Zn<sub>3</sub>LaSi [I4mm]
functional: PBEsol+D3(BJ)+SOC
density of states within about 0.2 eV of the Fermi level: 0.287 states/eV per atom

Y<sub>2</sub>Sr<sub>2</sub>O<sub>5</sub> [C2/m], on the lattice of Sr2Sc2O5
functional: DFT-PBEsol
remark: without LO-TO splitting
top optical phonon: 700 cm-1

BiLi<sub>6</sub>Sb [Pmmn], 2 + 2 superlattice
functional: DFT-HSE06
calculated band gap: 0.95 eV

AlIr<sub>2</sub>TaSr [I-4m2]
functional: PET-MAD-S 1.6 (machine-learned potential)
shear modulus (Hill average): 52.49 GPa
Young's modulus (Hill average): 138.0 GPa
elastic constant C11: 179.1 GPa
elastic constant C12: 96.72 GPa
elastic constant C13: 90.61 GPa
elastic constant C33: 200.3 GPa

Al<sub>4</sub>NPAs<sub>2</sub> [P-4m2]
functional: DFT-PBEsol
remark: doubtful
mean electron mass: 0.26 m_e

FeHfBa<sub>2</sub>O<sub>6</sub> [Fm-3m]
functional: PET-OMat-S (machine-learned potential)
remark: without LO-TO splitting
top optical phonon: 651 cm-1

ZnCdO2 [P4/mmm]
functional: HSEsol
calculated band gap: 0.79 eV

Au<sub>4</sub>K<sub>6</sub>BrCl [I4/mmm]
functional: LDA (VWN)
calculated band gap: 0.26 eV